{"compound": "SrMg₅P₄", "space_group": "P-3m1, #164", "method": "TPSS", "remark": "doubtful: it includes the strain energy of another functional's geometry", "ΔEf [eV/atom]": -0.9}
{"compound": "Y₂MoO₆", "space_group": "I-42m, #121", "method": "DFT-PBEsol", "static k value": 12}
{"compound": "BiSeCl", "space_group": "P6₃mc, #186", "system": "on the lattice of BiSeBr", "method": "HSE06+D3", "calculated energy gap [eV]": 2.1}
{"compound": "Ga₂NAs", "space_group": "R3m, #160", "system": "at 12 GPa", "method": "HISS", "density of states within about 0.2 eV of the Fermi energy [states/eV per atom]": 0.067}
{"compound": "La₃SnO", "space_group": "Pm-3m, #221", "system": "-1.6% biaxial strain in the (001) plane", "method": "DFT-HSE06", "calculated energy gap [eV]": 0.0}
{"compound": "AgCd₂AlSe₄", "space_group": "I-42m, #121", "method": "OFR2", "average electron effective mass [m0]": 0.11}
{"compound": "Cu₂MgSiSeTe₃", "space_group": "Cm, #8", "method": "DFT-r2SCAN", "direction-averaged hole mass mh (harmonic mean) [m0]": 0.329}
{"compound": "YRhF₆", "space_group": "R-3, #148", "method": "SevenNet-0 (machine-learned potential)", "remark": "without LO-TO splitting", "highest Γ-point phonon frequency [cm^-1]": 536}